PET-OMat-S (machine-learned potential) gives monoclinic ZnCd₄S₂Te₃ [Cm] an energy of formation of -0.51 eV/atom. HSE06 hybrid DFT gives rhombohedral SrAu₆Ge(10-10) [R-3m] (9.9 Å thick film) a work function of 4.23 eV. GGA-PBEsol gives rhombohedral K₃Cu₃P₂ [R-3m] a calculated widest gap near the Fermi level of 1.213 eV and a calculated gap between filled and empty levels of 1.213 eV. WC predicts that trigonal Ni₂AuCuSn₄(10-10) [P-3m1] (10.5 Å thick film) has a density of states within about 0.2 eV of the Fermi level of 0.559 states/eV per atom. HSE06 hybrid DFT predicts that Ca2PdPtO6 [P312] has a calculated band gap of 3.09 eV. RS-DDH gives Bi2OSF2 [Pmc21] a calculated widest gap near the Fermi level of 3.588 eV and a calculated gap between filled and empty levels of 3.588 eV. HISS gives orthorhombic Cu₂HgSiSe₂Te₂(110) [Fmm2] (5.9 Å thick film) (remark: doubtful: this k-mesh is coarse for a metal) an ionization energy of 6.03 eV. PET-OMat-S (machine-learned potential) gives monoclinic Mg₆STeSe₄ [C2/m] a transverse speed of sound in a polycrystal of 3.117 km/s and an elastic Debye temperature of 370.3 K. GGA-PBEsol gives V3S4 [P63/m] a density of states within about 0.4 eV of the Fermi level of 0.569 states/eV per atom. vdW-DF-cx gives the (001) surface of Ca3TaN3 [Cmcm] (12.7 Å film) (remark: doubtful: it includes the strain energy of another functional's geometry) a surface energy of 0.97 J/m2. r2SCAN meta-GGA gives a neutral native Sc interstitial (Scᵢ) in rhombohedral Sc₂S₃ [R-3] (in the sulfur-rich limit, using a cell of 30 atoms) a defect formation energy of 3.62 eV. SCAN+rVV10 gives a neutral P vacancy (V_P) (3-fold site) in trigonal MnPdP [P31m] (27-atom supercell, referenced to the pure elements) (remark: doubtful: it includes the strain energy of another functional's geometry) a defect formation energy of 1.24 eV. HSE06 hybrid DFT gives the (101) surface of Nb4Sn3 [I4/mmm] (7.0 Å film) a density of states within about 0.2 eV of the Fermi level of 0.456 states/eV per atom. r2SCAN meta-GGA gives a neutral Ge vacancy (V_Ge) in tetragonal ScNbGe [I4/mmm] (30 atoms per supercell) a mean outward shift of the defect site's first shell of neighbours of 0.038 Å and a largest shift of a host atom of 0.080 Å. GGA-PBEsol predicts that hexagonal Na₃Sr₃P₂Sb [P-62m] has a volume of 26.7 Å³/atom. GGA-PBEsol predicts that BaSrGa2Al2 [P4mm] has a density of states within about 0.4 eV of the Fermi level of 0.350 states/eV per atom.